Task: estimate the PBEsol result for NbRhNi2 (P4/mmm).
Answer: volume 12.7 Å3/atom